Compound  System  Method  Remark  Result
interstitial H in amorphous InGaZnO4 (cooled at 3 K/ps)  168-atom sample no. 1  DD-PBE0 + transition-state theory with r2SCAN prefactors  a learned potential made the glass; the activation energy is too high, to judge by measurements; corrected for the glass's own relaxation  Ea of defect diffusion in charge state +1, 100–400 °C 1.41 eV; log10 of the Arrhenius prefactor of the diffusivity in cm²/s for charge +1 between 100 and 400 °C -0.5
oxygen vacancy in amorphous mixed In–Zn oxide, metal ratio In:Zn = 1:1  162-atom supercell, sample 5  r2SCAN + transition-state theory  a learned potential made the glass; not checked against measurements; corrected for the glass's own relaxation  Ea of defect diffusion in charge state +2, 100–400 °C 1.09 eV; log10 of the Arrhenius prefactor of the diffusivity in cm²/s for charge +2 between 100 and 400 °C -3.0
O-site vacancy in amorphous quaternary In–Ga–Zn–O, In:Ga:Zn = 2:1:3  162-atom supercell, sample 5  HISS + transition-state theory with r2SCAN prefactors  a learned potential made the glass; not checked against measurements  Ea of defect diffusion in charge state +2, 100–400 °C 1.45 eV; log10 of the Arrhenius prefactor of the diffusivity in cm²/s for charge +2 between 100 and 400 °C -2.1
oxygen vacancy in amorphous mixed In–Zn oxide, metal ratio In:Zn = 2:1  mean of the samples  HISS + transition-state theory with r2SCAN prefactors  a learned potential made the glass; not checked against measurements  Ea of defect diffusion in charge state +2, 100–400 °C 1.26 eV
O-site vacancy in amorphous quaternary In–Ga–Zn–O, In:Ga:Zn = 10:1:1  177-atom supercell, sample 4  DD-PBE0 + transition-state theory with r2SCAN prefactors  a learned potential made the glass; not checked against measurements; a lower path may be missing  Ea of defect diffusion in charge state +2, 100–400 °C 1.22 eV; log10 of the Arrhenius prefactor of the diffusivity in cm²/s for charge +2 between 100 and 400 °C -2.0
O-site vacancy in amorphous quaternary In–Ga–Zn–O, In:Ga:Zn = 5:1:6  162-atom supercell, sample 1  HSE06 + transition-state theory with r2SCAN prefactors  a learned potential made the glass; not checked against measurements; the highest saddle's energy is only estimated  Ea of defect diffusion in charge state +2, 100–400 °C 1.18 eV; log10 of the Arrhenius prefactor of the diffusivity in cm²/s for charge +2 between 100 and 400 °C -1.4
interstitial H in amorphous In-Ga-O with an In/Ga atomic ratio of 3/1  180-atom supercell, sample 6  HSE06 + transition-state theory with r2SCAN prefactors  a learned potential made the glass; the activation energy is too high, to judge by measurements  Ea of defect diffusion in charge state +1, 100–400 °C 0.92 eV; log10 of the Arrhenius prefactor of the diffusivity in cm²/s for charge +1 between 100 and 400 °C -2.7
hydrogen interstitial (H_i) in a-In-Ga-Zn-O with In:Ga:Zn = 1:1:4  156-atom supercell, sample 4  HSE06 (relaxed in HSE06) + transition-state theory with r2SCAN prefactors  a learned potential made the glass; the activation energy is too high, to judge by measurements  Ea of defect diffusion in charge state +1, 100–400 °C 1.02 eV; log10 of the Arrhenius prefactor of the diffusivity in cm²/s for charge +1 between 100 and 400 °C -1.4
oxygen vacancy in amorphous mixed In–Zn oxide, metal ratio In:Zn = 1:3  153-atom supercell, sample 7  r2SCAN + transition-state theory  a learned potential made the glass; not checked against measurements; corrected for the glass's own relaxation  Ea of defect diffusion in charge state +2, 100–400 °C 1.14 eV; log10 of the Arrhenius prefactor of the diffusivity in cm²/s for charge +2 between 100 and 400 °C -2.3
hydrogen interstitial (H_i) in a-In-Ga-Zn-O with In:Ga:Zn = 3:1:2  168-atom supercell, sample 4  DD-PBE0 + transition-state theory with r2SCAN prefactors  a learned potential made the glass; the activation energy is too high, to judge by measurements  Ea of defect diffusion in charge state +1, 100–400 °C 1.20 eV; log10 of the Arrhenius prefactor of the diffusivity in cm²/s for charge +1 between 100 and 400 °C -1.1
interstitial H in amorphous In-Ga-Zn oxide (In:Ga:Zn = 4:1:1)  174-atom sample no. 2  r2SCAN + transition-state theory  a learned potential made the glass; the activation energy is too high, to judge by measurements  Ea of defect diffusion in charge state +1, 100–400 °C 1.01 eV; log10 of the Arrhenius prefactor of the diffusivity in cm²/s for charge +1 between 100 and 400 °C -2.8
interstitial H in amorphous Ga-Zn-O with an Ga/Zn atomic ratio of 1/5  mean of the samples  r2SCAN + transition-state theory  a learned potential made the glass; the activation energy is too high, to judge by measurements  Ea of defect diffusion in charge state +1, 100–400 °C 1.16 eV
oxygen vacancy in amorphous mixed In–Zn oxide, metal ratio In:Zn = 1:5  150-atom supercell, sample 5  HSE06 (relaxed in HSE06) + transition-state theory with r2SCAN prefactors  a learned potential made the glass; not checked against measurements; the highest saddle's energy is only estimated  Ea of defect diffusion in charge state +2, 100–400 °C 1.35 eV; log10 of the Arrhenius prefactor of the diffusivity in cm²/s for charge +2 between 100 and 400 °C -0.5
hydrogen interstitial (H_i) in a-In-Ga-Zn-O with In:Ga:Zn = 2:1:2  161-atom supercell, sample 1  HISS + transition-state theory with r2SCAN prefactors  a learned potential made the glass; the activation energy is too high, to judge by measurements  Ea of defect diffusion in charge state +1, 100–400 °C 1.14 eV; log10 of the Arrhenius prefactor of the diffusivity in cm²/s for charge +1 between 100 and 400 °C -1.2
interstitial H in amorphous Ga-Zn-O with an Ga/Zn atomic ratio of 1/2  156-atom supercell, sample 3  HSE06 (relaxed in HSE06) + transition-state theory with r2SCAN prefactors  a learned potential made the glass; the activation energy is too high, to judge by measurements  Ea of defect diffusion in charge state +1, 100–400 °C 1.36 eV; log10 of the Arrhenius prefactor of the diffusivity in cm²/s for charge +1 between 100 and 400 °C -0.4
hydrogen interstitial (H_i) in a-In-Ga-Zn-O with In:Ga:Zn = 3:2:1  174-atom supercell, sample 3  HSE06 + transition-state theory with r2SCAN prefactors  a learned potential made the glass; the activation energy is too high, to judge by measurements  Ea of defect diffusion in charge state +1, 100–400 °C 1.50 eV; log10 of the Arrhenius prefactor of the diffusivity in cm²/s for charge +1 between 100 and 400 °C 0.1